monoclinic ZrO2 (P21/c), Al on Zr's site next to Y on Zr's site, charge -1, spin 1/2, about C1 symmetry, nucleus: Zr with 7 O at 2.05 to 2.28 Å, 6.76 Å from the atom with the most spin; HSE06 (remark: this charge is never the stable one; the isotropic part is numerically unsure by about 3 MHz; the isotropic part lacks core polarization); isotropic ⁹¹Zr hyperfine coupling a: -1.16 MHz
ordered Hf0.5Zr0.5O2 (Pc, no. 7), substitutional tantalum impurity at the hafnium site adjacent to a substitutional aluminum impurity at the zirconium site (TaHf–AlZr), polar orthorhombic phase, Hf and Zr in alternate (001) planes, charge +1, spin 1/2, about C1 symmetry, nucleus: Zr with 7 O at 2.04 to 2.48 Å, 2.48 Å from the atom with the most spin; PBEsol on HSE06 geometries (remark: hardly checked against measurements for such a metal; a lower, rearranged state exists; the isotropic part is numerically unsure by about 3 MHz; the isotropic part lacks core polarization); isotropic ⁹¹Zr hyperfine coupling a: 5.04 MHz